- CaCdS2O8 (Amm2, #38), +2.4% [100] uniaxial strain: DFT-PBEsol average electron effective mass 0.52 m_e
- Pb2Cd3S4Se (Imm2, #44), +1.5% (001) biaxial strain, out-of-plane dimension fixed: rev-vdW-DF2 (remark: doubtful) average electron effective mass 0.30 m_e